{"formula": "scission of SiCH3* into CH3* and Si* on the (100) face of the δ phase of Ni2Si terminated by Ni (axes b < a < c)", "xc": "rev-vdW-DF2", "remark": "the surface itself rearranges", "C–Si distance in the transition state, breaking bond [Å]": 2.45, "ν‡ (magnitude of the imaginary frequency, fixed slab) [cm⁻¹]": 147, "q_Bader(ads) at the TS [e]": 0.14, "ZPE(TS) − ZPE(reactant state) [eV]": -0.05}
{"formula": "EI fragmentation InCl(PH3) + e⁻ → [PH3]⁺ + InCl + 2e⁻ (gas phase)", "xc": "PBE0-D3(BJ)//ωB97X-D3(BJ)", "remark": "not checked against measurements", "0 K thermochemical threshold energy [eV]": 9.94}
{"formula": "chlorine impurity at a Σ13 (510)/[001] symmetric tilt grain boundary in face-centered cubic copper", "case": "occupying Cu lattice sites, 1.02 solutes per nm²", "xc": "LAK + Landauer transport", "remark": "the same calculation in r2SCAN missed its lab check on pure metals' clean boundaries; may not be converged", "RA_doped − RA_clean [fΩ m²]": 0.139, "RA [fΩ m²]": 0.254, "electron reflection coefficient R (mean) [%]": 22.3, "G/A (Landauer) [×10¹⁵ S/m²]": 0.8751}
{"formula": "α-cristobalite SiO2(101) with 4.9 single silanols per nm²", "case": "O atom (in C7H9O2Si; bonded to H and Si; accepting an H bond from O, donating an H bond to O) of the adsorbed product of the step O-SiPh(OMe)2* + H2O → O-SiPh(OH)(OMe)* + MeOH (earlier: SiPh(OMe)3 binds at O-H and loses OMe as MeOH), coverage 0.61 per nm²", "xc": "PBEsol ΔSCF on r2SCAN+rVV10 geometries", "remark": "its lab check passed, but had no case like this; the product may have lower forms", "O 1s core ionization energy (relative to the vacuum level of the surface with no adsorbate, calibrated using one experimental peak) [eV]": 538.35, "EB(O 1s) − EB(substrate O 1s) [eV]": 0.41}
{"formula": "amorphous InGaZnO4 with a low mass density of 5.24 g cm⁻³", "case": "O atom (neighbours Ga at 1.86 Å (which has 4 O), Ga at 1.86 Å (4 O), In at 2.11 Å (5 O)), melt-quench model no. 1, without defects, 1 eV smearing, energy calibration from the experimental ZnO peak position", "xc": "r2SCAN with half a core hole", "remark": "not checked against measurements; a learned potential made the glass", "absolute height of the 1st of 2 peaks in the oxygen K-edge absorption spectrum [Mb]": 0.78, "oxygen K-edge photoabsorption cross section at peak 2 of 2 [Mb]": 1.31}
{"formula": "Cl on O's site in amorphous In-Ga-Zn oxide (In:Ga:Zn = 3:1:1)", "case": "at an O site originally bonded to Zn at 1.96 Å, Zn at 2.06 Å, In at 2.08 Å, Zn at 2.14 Å, Fermi level at the conduction band minimum, against ½Cl2 and ½O2", "xc": "HSE06 (relaxed in HSE06)", "remark": "a learned potential made the glass; not checked against measurements; one site in one model", "formation energy in charge state +1 [eV]": 1.01}
{"formula": "gaseous GaCl2(SMe)", "case": "name: dichloro(methanethiolato)gallium", "xc": "PBE0-D3(BJ)//ωB97X-D3(BJ)", "remark": "not checked against measurements", "vertical ionization energy [eV]": 9.69, "adiabatic IP [eV]": 9.28, "vertical electron affinity [eV]": 0.17, "EA_adiab [eV]": 1.51, "vertical electron detachment energy of the anion [eV]": 2.68}
{"formula": "bare Mo(110)", "case": "In atom (in C2H6In; bonded to 2 C, and to 4 Mo of the surface) of the adsorbed product of the step InMe3 → InMe2* + Me*, coverage 0.89 per nm²", "xc": "PBEsol ΔSCF on r2SCAN+rVV10 geometries", "remark": "not checked against measurements; the product may have lower forms", "core-level In 3d5/2 binding-energy shift (relative to In bonded to 3 C in gaseous InMe3, after adding the adsorbate-free surface's work function) [eV]": -1.99}